Calculated properties

- Cd6S5Se (space group Pmmm): HSE06 computed widest gap near the Fermi level 0.888 eV, computed gap between filled and empty levels 0.888 eV
- BaCa2LaNi (space group P4/mmm), neutral La_Ba defect, 30-atom cell, from the pure elements: r2SCAN+SOC formation energy 0.3 eV
- (010)-oriented Ag4Al3 surface (space group Cm), 7.4 Å film: mBEEF (remark: doubtful: it includes the strain energy of another functional's geometry) surface energy 0.9 J/m2
- (100)-oriented InPd2Y2 surface (space group P4/mbm), 3.8 Å film: HSE06 (remark: doubtful: it includes the strain energy of another functional's geometry) surface energy 1.3 J/m2